Simulation summary

Task: estimate the r2SCAN+rVV10 result for BaYAuSe3 (space group Cmcm).
Answer: calculated density 6.92 g/cm³, energy relative to the most stable decomposition products 16 meV per atom and cohesive energy Ec 4.83 eV/atom

Task: estimate the r²SCAN result for Na2CaO2 (space group #122).
Answer: calculated density 2.43 g/cm³ and cohesive energy Ec 3.94 eV/atom

Q: What does r2SCAN+rVV10 give for BaBeSiO4 (space group #173)?
A: The calculated density is 4.40 g/cm³, the energy relative to the most stable decomposition products is -8 meV per atom and the cohesive energy Ec is 6.43 eV/atom.

Task: estimate the r²SCAN result for V6PS (space group #200).
Answer: calculated density 6.36 g/cm³, energy relative to the most stable decomposition products 109 meV per atom, cohesive energy Ec 4.88 eV/atom and density of states at the Fermi level 0.43 per eV per atom

Task: estimate the r2SCAN+rVV10 result for La3GaP4 (space group #11).
Answer: calculated density 5.19 g/cm³, energy relative to the most stable decomposition products 47 meV per atom, cohesive energy Ec 5.18 eV/atom and density of states at the Fermi level 0.03 per eV per atom

Task: estimate the r²SCAN result for CoSbTe (space group #31).
Answer: calculated density 8.16 g/cm³, energy relative to the most stable decomposition products -21 meV per atom, cohesive energy Ec 3.36 eV/atom and density of states at the Fermi level 0.22 per eV per atom
Experiment gives CoSbTe (marcasite type, Pnnm) a density of 8.11 g/cm³ (298 K, X-ray density).

Task: estimate the r2SCAN+rVV10 result for Au4MoTe4 (space group P1).
Answer: calculated density 10.85 g/cm³, energy relative to the most stable decomposition products 84 meV per atom, cohesive energy Ec 3.53 eV/atom and density of states at the Fermi level 0.24 per eV per atom

Q: What does r²SCAN give for Ti4RuGe (space group #12)?
A: The calculated density is 6.39 g/cm³, the energy relative to the most stable decomposition products is 75 meV per atom, the cohesive energy Ec is 5.37 eV/atom and the density of states at the Fermi level is 0.57 per eV per atom.

Task: estimate the r2SCAN+rVV10 result for AgAuO2H2 (space group #1).
Answer: calculated density 8.15 g/cm³, energy relative to the most stable decomposition products 36 meV per atom, cohesive energy Ec 3.48 eV/atom and density of states at the Fermi level 0.05 per eV per atom

Task: estimate the r2SCAN+rVV10 result for MgNb2Ru2Se8 (space group #12) (spin polarisation off).
Answer: calculated density 6.19 g/cm³ and cohesive energy Ec 4.66 eV/atom

Task: estimate the r²SCAN result for W3MnRh4 (space group #25).
Answer: calculated density 14.61 g/cm³, energy relative to the most stable decomposition products 82 meV per atom, cohesive energy Ec 6.28 eV/atom and density of states at the Fermi level 0.49 per eV per atom

Task: estimate the r2SCAN+U+rVV10 result for barium cuprate (space group #5).
Answer: calculated density 5.42 g/cm³ and energy relative to the most stable decomposition products 286 meV per atom

Task: estimate the r2SCAN+rVV10 result for Mn2As2Se5 (space group P-1).
Answer: calculated density 5.39 g/cm³ and cohesive energy Ec 3.40 eV/atom

Task: estimate the r²SCAN result for La2YCuO5 (space group #11).
Answer: calculated density 5.79 g/cm³, energy relative to the most stable decomposition products 50 meV per atom and cohesive energy Ec 6.51 eV/atom

Task: estimate the r²SCAN result for BaZnSb2O5 (space group #57).
Answer: calculated density 4.84 g/cm³, energy relative to the most stable decomposition products 80 meV per atom and cohesive energy Ec 4.36 eV/atom

Task: estimate the r²SCAN result for Cd2BeO3 (space group #36).
Answer: calculated density 6.47 g/cm³, energy relative to the most stable decomposition products 82 meV per atom and cohesive energy Ec 4.16 eV/atom